With r2SCAN+rVV10, we obtain for 1T-PtSe2 monolayer, free-standing, with adjacent upper-face and lower-face Se vacancies at minimum separation and one Pb atom (adatom at its binding site) a Bader charge of Pb of 0.70 e, a Hirshfeld moment of Pb of 0.00 μB, a net spin moment of 0.0 μB and a shortest Pb-Pt distance of 2.77 Å.